Formula & Symmetry & Method & Result \\
\hline
Cr2 Cs1 K2 O8 Yb1 & #8 & r²SCAN+U & magnitude of the Yb spin magnetic moment with spin-orbit coupling 0.64 Bohr magnetons; magnitude of the Cr spin magnetic moment with spin-orbit coupling 0.69 Bohr magnetons; total spin moment (SOC included) 1.10 μB per formula unit \\
Ag2 Br8 Mo1 Tl1 & #2 & r²SCAN+U+rVV10 & magnitude of the Mo spin magnetic moment with spin-orbit coupling 2.29 Bohr magnetons \\
TlCoFe2Cl8 & P-1 & r²SCAN+U+rVV10 & magnitude of the Co spin magnetic moment with spin-orbit coupling 2.63 Bohr magnetons; magnitude of the Fe spin magnetic moment with spin-orbit coupling 3.69 Bohr magnetons; total spin moment (SOC included) 6.00 μB per formula unit \\
Ac6CmO12 & #148 & r²SCAN & Cm-site μ_spin magnitude (incl. SO coupling) 4.44 Bohr magnetons; total spin moment (SOC included) 3.90 μB per formula unit \\
Li3CrNp2Se6 & C2/m & r²SCAN & magnitude of the Cr spin magnetic moment with spin-orbit coupling 3.17 Bohr magnetons; magnitude of the Np spin magnetic moment with spin-orbit coupling 3.53 Bohr magnetons; total spin moment (SOC included) 10.76 μB per formula unit \\
Cd1 Gd1 Rb1 Te3 & #63 & r²SCAN+rVV10 & magnitude of the Gd spin magnetic moment with spin-orbit coupling 7.00 Bohr magnetons \\
Ce4 Ge1 Po3 & #139 & r²SCAN+rVV10 & magnitude of the Ce spin magnetic moment with spin-orbit coupling 1.05 Bohr magnetons; total spin moment (SOC included) 4.40 μB per formula unit \\
Gd3Cu2CmO8 & #99 & r²SCAN & magnitude of the Gd spin magnetic moment with spin-orbit coupling 6.82 Bohr magnetons; magnitude of the Cu spin magnetic moment with spin-orbit coupling 0.45 Bohr magnetons; Cm-site μ_spin magnitude (incl. SO coupling) 6.09 Bohr magnetons \\
full-Heusler Rh2MnSb & #225 & r²SCAN & magnitude of the Rh spin magnetic moment with spin-orbit coupling 0.65 Bohr magnetons; magnitude of the Mn spin magnetic moment with spin-orbit coupling 4.08 Bohr magnetons; total spin moment (SOC included) 5.53 μB per formula unit \\
Tl2AgU2Te6 & C2/m & r²SCAN+rVV10 & magnitude of the U spin magnetic moment with spin-orbit coupling 1.83 Bohr magnetons \\
Ge6 Ir7 Mn4 & #229 & r²SCAN & magnitude of the Mn spin magnetic moment with spin-orbit coupling 4.18 Bohr magnetons; total spin moment (SOC included) 18.46 μB per formula unit \\
K3 N6 Np1 Pa2 & #12 & r²SCAN & magnitude of the Np spin magnetic moment with spin-orbit coupling 1.75 Bohr magnetons \\
Ca2FeIrO6 double perovskite & - & r²SCAN+U & magnitude of the Fe spin magnetic moment with spin-orbit coupling 3.91 Bohr magnetons; magnitude of the Ir spin magnetic moment with spin-orbit coupling 0.67 Bohr magnetons \\
Tl3PbCu2F9 & C2 & r²SCAN+U & magnitude of the Cu spin magnetic moment with spin-orbit coupling 0.78 Bohr magnetons \\
Au1 Rh2 Ti1 & #123 & r²SCAN & magnitude of the Rh spin magnetic moment with spin-orbit coupling 0.23 Bohr magnetons; total spin moment (SOC included) 0.40 μB per formula unit \\
In1 Np2 Rh2 & #127 & r²SCAN & magnitude of the Np spin magnetic moment with spin-orbit coupling 3.21 Bohr magnetons \\
F6 Tc1 Tl1 & #166 & r²SCAN & magnitude of the Tc spin magnetic moment with spin-orbit coupling 1.12 Bohr magnetons; total spin moment (SOC included) 1.99 μB per formula unit \\
Mg2 O6 Ta1 V1 & #11 & r²SCAN+U & magnitude of the V spin magnetic moment with spin-orbit coupling 1.52 Bohr magnetons \\
Fe1 Mn1 Pt2 & #65 & r²SCAN & magnitude of the Mn spin magnetic moment with spin-orbit coupling 3.97 Bohr magnetons; magnitude of the Fe spin magnetic moment with spin-orbit coupling 3.34 Bohr magnetons \\
Cl4 I2 Mo1 Rb2 & #139 & r²SCAN+U+rVV10 & magnitude of the Mo spin magnetic moment with spin-orbit coupling 1.43 Bohr magnetons \\
Ir1 Pd1 S4 V1 & #74 & r²SCAN & magnitude of the V spin magnetic moment with spin-orbit coupling 1.58 Bohr magnetons; total spin moment (SOC included) 1.67 μB per formula unit \\
F12 Fr2 K1 Mo3 & #166 & r²SCAN+U & magnitude of the Mo spin magnetic moment with spin-orbit coupling 1.69 Bohr magnetons; total spin moment (SOC included) 3.00 μB per formula unit \\
Br6 Li1 Na1 Np1 & #163 & r²SCAN+rVV10 & magnitude of the Np spin magnetic moment with spin-orbit coupling 2.82 Bohr magnetons \\
Ba7 Bi2 O2 Zn1 & #139 & r²SCAN+rVV10 & magnitude of the Zn spin magnetic moment with spin-orbit coupling 0.50 Bohr magnetons; total spin moment (SOC included) 2.02 μB per formula unit \\
V4GaSnN2 & P-6m2 & r²SCAN & magnitude of the V spin magnetic moment with spin-orbit coupling 1.06 Bohr magnetons \\
K3 Na2 O6 Te1 & #12 & r²SCAN & magnitude of the O spin magnetic moment with spin-orbit coupling 0.15 Bohr magnetons; total spin moment (SOC included) 1.00 μB per formula unit \\
Co1 Sn2 Y6 & #44 & r²SCAN & magnitude of the Co spin magnetic moment with spin-orbit coupling 1.36 Bohr magnetons; total spin moment (SOC included) 2.12 μB per formula unit \\
Ce1 Pd1 Sb1 & #194 & r²SCAN & magnitude of the Ce spin magnetic moment with spin-orbit coupling 1.04 Bohr magnetons \\
HgVBr2 & P2/c & r²SCAN+U+rVV10 & magnitude of the V spin magnetic moment with spin-orbit coupling 2.55 Bohr magnetons \\
Eu2GdOsO6 & R-3 & r²SCAN & magnitude of the Eu spin magnetic moment with spin-orbit coupling 6.45 Bohr magnetons; magnitude of the Gd spin magnetic moment with spin-orbit coupling 6.80 Bohr magnetons; magnitude of the Os spin magnetic moment with spin-orbit coupling 1.10 Bohr magnetons; total spin moment (SOC included) 18.01 μB per formula unit \\
K2UZr2S6 & C2/m & r²SCAN+rVV10 & magnitude of the U spin magnetic moment with spin-orbit coupling 2.08 Bohr magnetons \\
FeRh2Ir & Cm & r²SCAN & magnitude of the Fe spin magnetic moment with spin-orbit coupling 3.26 Bohr magnetons \\